Calculations on interstitial H in amorphous In-Mg oxide (In:Mg = 5:1) with HSE06 hybrid DFT (remark: a learned potential made the glass; probably too shallow; leaves out levels buried in the valence band) yield a site-to-site standard deviation of the filled Kohn-Sham H level, q = -1 of 0.21 eV.
Calculations on a-In-Ta-O (In:Ta = 5:1) containing an H_i defect with HISS (remark: a learned potential made the glass; leaves out levels buried in the valence band) yield a site-to-site standard deviation of the filled Kohn-Sham H level, q = -1 of 0.23 eV.
With HISS, we obtain for a-In-Sn-O (In:Sn = 9:1) containing an H_i defect (remark: a learned potential made the glass; leaves out levels buried in the valence band) a site-to-site standard deviation of the filled Kohn-Sham H level, q = -1 of 0.25 eV.